Simulation summary

cubic TlGeBr3; HSEsol; E_f: -0.67 eV/atom
cubic GaCuScLi in F-43m, #216; r²SCAN; E_f: -0.34 eV/atom
tetragonal Ru8SrNaO16 in P4/m, #83; r²SCAN; E_f: -1.32 eV/atom
tetragonal Mg2Er3 in I4/mmm, #139, treated as non-magnetic; GGA-PBE; E_f: -0.04 eV/atom
trigonal Pd3MnTe4 in P-3m1, #164; r²SCAN; E_f: -0.37 eV/atom
rhombohedral MoCa3O6 in R-3, #148; r2SCANh; E_f: -2.92 eV/atom
rhombohedral Al2Fe15Lu2 in R-3m, #166; GGA-PBE; E_f: -0.10 eV/atom
DyBO3 in C2/c; r2SCAN+rVV10; E_f: -3.46 eV/atom
monoclinic OsHfSi in P21/m, #11; r²SCAN; E_f: -0.83 eV/atom
rhombohedral SnBiI2 in R-3m, #166; r²SCAN; E_f: -0.38 eV/atom
Ag2BaGeSe4 in I222; HSE; E_f: -0.85 eV/atom
tetragonal Mn4CsSb3 in P4/mmm, #123; r2SCAN+rVV10; E_f: -0.34 eV/atom
rhombohedral CdNaCl3 in R-3, #148; r2SCAN+rVV10; E_f: -1.71 eV/atom
orthorhombic Au3Cs3Sb2 in Cmme, #67; r²SCAN; E_f: -0.56 eV/atom
monoclinic Mn3Cu2O8 in C2/m, #12; r²SCAN; E_f: -1.50 eV/atom
Pt3BrCl5 in C2; rev-vdW-DF2; E_f: -0.39 eV/atom
Tl3W2Cl9 in R3m; r2SCAN+U; E_f: -1.14 eV/atom
tetragonal MoSrBa2O6 in I4/m, #87, treated as non-magnetic; GGA-PBE; E_f: -2.62 eV/atom
Rb9Ni8O17 in Imm2; r2SCAN+U; E_f: -1.19 eV/atom
Ba2CaCuCr2F14 in C2/c; r2SCAN+U; E_f: -3.46 eV/atom
tetragonal CoZnCs2O4 in I-4, #82; r²SCAN; E_f: -1.46 eV/atom
trigonal AlKH4 in P3221, #154; r²SCAN; E_f: -0.25 eV/atom; vs experiment: AlKH4 (Pnma): formation enthalpy = -183.7 kJ/mol, or -0.3173 eV/atom (single crystal, 298 K)
monoclinic Ag3CsSe2 in C2/m, #12; r2SCAN+rVV10; E_f: -0.50 eV/atom
tetragonal Pd2YO4 in I41/a, #88; GGA-PBE; E_f: -1.60 eV/atom
cubic NaSbF6 in Fm-3m, #225; HSE; E_f: -2.62 eV/atom; vs experiment: formation enthalpy = -2060 kJ/mol (298 K)
monoclinic BiLaOS2 in C2/m, #12, treated as non-magnetic; GGA-PBE; E_f: -1.76 eV/atom
orthorhombic AgCrCs4As2 in Imm2, #44; r²SCAN; E_f: -0.38 eV/atom
monoclinic ClO2SbF6 in P2/c, #13; r2SCAN+rVV10; E_f: -1.66 eV/atom
monoclinic CuP2 in P21/c, #14; GGA-PBE; E_f: -0.14 eV/atom; vs experiment: formation enthalpy = -121 kJ/mol (298 K)
tetragonal NbYF8 in P42/mmc, #131; GGA-PBE; E_f: -3.48 eV/atom
U5Ge4 in P63/mcm; r²SCAN; E_f: -0.39 eV/atom
monoclinic Hf5Ga2O13 in Cm, #8, treated as non-magnetic; GGA-PBE; E_f: -2.98 eV/atom